Computed values

We ran DFT-LDA on CsLiTeO₄ [I4̄] and found that its energy of formation is -1.71 eV per atom.
We ran WC on silicon (Si) [Ia3̄] (P = 3 GPa) (remark: without LO-TO splitting) and found that its top optical phonon is 481 cm⁻¹. Measurements on Si (Fd-3m) at ambient pressure find a highest zone-centre phonon of 520 cm⁻¹ (Raman scattering).